Simulation summary

Crystal, Symmetry, System, Functional, Remark, Result
cubic SbSc4Te3, Pm-3m, -, "r2SCAN, for the best-conducting or the mean polarisation", above a zero of ε1 at 1.49 eV that is too damped to count, lowest plasmon energy ħω_p (highest-conductivity or averaged polarization) 16.41 eV
rhombohedral HfN16Sc6TaZr6, R-3m, -, "r2SCAN, for the best-conducting or the mean polarisation", above a zero of ε1 at 1.52 eV that is too damped to count, lowest plasmon energy ħω_p (highest-conductivity or averaged polarization) 14.15 eV
trigonal CaN3TiZr, P3m1, -, "r2SCAN+rVV10, for the best-conducting or the mean polarisation", above a zero of ε1 at 1.57 eV that is too damped to count, lowest plasmon energy ħω_p (highest-conductivity or averaged polarization) 13.67 eV
orthorhombic Al4GaMg, Cmcm, -, "r2SCAN, for the best-conducting or the mean polarisation", -, lowest plasmon energy ħω_p (highest-conductivity or averaged polarization) 14.77 eV
tetragonal Au2LiMgSn2, P-4m2, "wavelength: 633, thickness: 10", "PBEsol, for the best-conducting or the mean polarisation", -, lowest plasmon energy ħω_p (highest-conductivity or averaged polarization) 2.45 eV
orthorhombic Ge2Te2Y5, Cmce, -, "r2SCAN, for the best-conducting or the mean polarisation", above a zero of ε1 at 0.43 eV that is too damped to count, lowest plasmon energy ħω_p (highest-conductivity or averaged polarization) 15.58 eV
triclinic H7In6O14Sn, P1, "wavelength: 633, thickness: 10", "r2SCAN, for the best-conducting or the mean polarisation", -, "lowest plasmon energy ħω_p (highest-conductivity or averaged polarization) 1.51 eV; interband onset energy (interband ε₂ = 1, best-conducting or average polarisation) 5.14 eV"
cubic MoW, Fd-3m, -, "r2SCAN, for the best-conducting or the mean polarisation", above a zero of ε1 at 1.48 eV that is too damped to count, lowest plasmon energy ħω_p (highest-conductivity or averaged polarization) 10.90 eV
trigonal Al17N17Sc3, P3m1, -, "r2SCAN, for the best-conducting or the mean polarisation", above a zero of ε1 at 1.35 eV that is too damped to count, lowest plasmon energy ħω_p (highest-conductivity or averaged polarization) 20.77 eV
Ho2Fe3Si5, P4/mnc, "wavelength: 250, thickness: 10", "r2SCAN, for the best-conducting or the mean polarisation", above a zero of ε1 at 0.55 eV that is too damped to count, lowest plasmon energy ħω_p (highest-conductivity or averaged polarization) 19.02 eV
tetragonal BaBi5Na3Ni, P4/nmm, -, "r2SCAN, for the best-conducting or the mean polarisation", -, lowest plasmon energy ħω_p (highest-conductivity or averaged polarization) 3.60 eV
CoCu6Ga3, P4/mmm, -, "r2SCAN, for the best-conducting or the mean polarisation", above a zero of ε1 at 4.57 eV that is too damped to count, lowest plasmon energy ħω_p (highest-conductivity or averaged polarization) 15.26 eV
rhombohedral Ba3C6F2N, R3m, -, "r2SCAN, for the best-conducting or the mean polarisation", -, lowest plasmon energy ħω_p (highest-conductivity or averaged polarization) 1.94 eV
rhombohedral AuMg2PtSbSn, R3m, -, "r2SCAN+rVV10, for the best-conducting or the mean polarisation", -, lowest plasmon energy ħω_p (highest-conductivity or averaged polarization) 2.17 eV
NaMo3O8, Amm2, -, "r2SCAN, for the best-conducting or the mean polarisation", -, lowest plasmon energy ħω_p (highest-conductivity or averaged polarization) 2.38 eV
tetragonal Hg2Mg, P4/nmm, -, "r2SCAN, for the best-conducting or the mean polarisation", -, lowest plasmon energy ħω_p (highest-conductivity or averaged polarization) 8.26 eV
orthorhombic SSe2Zr2, Fddd, -, "r2SCAN, for the best-conducting or the mean polarisation", above a zero of ε1 at 1.89 eV that is too damped to count, lowest plasmon energy ħω_p (highest-conductivity or averaged polarization) 19.44 eV
tetragonal AlSe6Si2, I-42d, "wavelength: 555, thickness: 200", "r2SCAN+rVV10, for the best-conducting or the mean polarisation", above a zero of ε1 at 0.98 eV that is too damped to count, lowest plasmon energy ħω_p (highest-conductivity or averaged polarization) 18.47 eV
LiPo4Te3, Pm-3m, -, "r2SCAN, for the best-conducting or the mean polarisation", -, lowest plasmon energy ħω_p (highest-conductivity or averaged polarization) 4.37 eV
cubic Al4Cu3Ga4Ni, P-43m, "wavelength: 633, thickness: 10", "PBEsol, for the best-conducting or the mean polarisation", above a zero of ε1 at 1.95 eV that is too damped to count, lowest plasmon energy ħω_p (highest-conductivity or averaged polarization) 15.43 eV
orthorhombic B6Be12Si, Pmm2, "wavelength: 633, thickness: 10", "PBEsol, for the best-conducting or the mean polarisation", -, lowest plasmon energy ħω_p (highest-conductivity or averaged polarization) 1.99 eV
tetragonal Ba4LaO4, I4/m, -, "r2SCAN, for the best-conducting or the mean polarisation", -, lowest plasmon energy ħω_p (highest-conductivity or averaged polarization) 2.53 eV
Sc6ZrTe9, P-31m, "wavelength: 633, thickness: 10", "r2SCAN, for the best-conducting or the mean polarisation", above a zero of ε1 at 1.26 eV that is too damped to count, lowest plasmon energy ħω_p (highest-conductivity or averaged polarization) 16.45 eV
tetragonal GaIn2Mg5, I4/mcm, -, "r2SCAN, for the best-conducting or the mean polarisation", -, lowest plasmon energy ħω_p (highest-conductivity or averaged polarization) 12.10 eV
orthorhombic BaNb3O8, Amm2, -, "r2SCAN, for the best-conducting or the mean polarisation", -, lowest plasmon energy ħω_p (highest-conductivity or averaged polarization) 1.39 eV
tetragonal Ag3Mg4, I4/mmm, -, "r2SCAN, for the best-conducting or the mean polarisation", -, lowest plasmon energy ħω_p (highest-conductivity or averaged polarization) 8.85 eV
BaMgSnBi, I4/mmm, -, "r2SCAN+rVV10, for the best-conducting or the mean polarisation", above a zero of ε1 at 1.66 eV that is too damped to count, lowest plasmon energy ħω_p (highest-conductivity or averaged polarization) 10.98 eV
tetragonal BiIn2K2Sb, P4/nmm, "wavelength: 1550, thickness: 10", "PBEsol, for the best-conducting or the mean polarisation", above a zero of ε1 at 1.02 eV that is too damped to count, lowest plasmon energy ħω_p (highest-conductivity or averaged polarization) 9.83 eV
cubic Pb3Sr4Tl, Im-3m, -, "r2SCAN, for the best-conducting or the mean polarisation", -, lowest plasmon energy ħω_p (highest-conductivity or averaged polarization) 11.11 eV
cubic Al8CoCu7Ga8, F-43m, -, "r2SCAN, for the best-conducting or the mean polarisation", above a zero of ε1 at 2.33 eV that is too damped to count, lowest plasmon energy ħω_p (highest-conductivity or averaged polarization) 15.08 eV
cubic Li8Na4SbSn3, Pm-3m, -, "r2SCAN, for the best-conducting or the mean polarisation", -, lowest plasmon energy ħω_p (highest-conductivity or averaged polarization) 1.81 eV
monoclinic NO15W6, Pm, "wavelength: 555, thickness: 200", "r2SCAN, for the best-conducting or the mean polarisation", -, lowest plasmon energy ħω_p (highest-conductivity or averaged polarization) 2.23 eV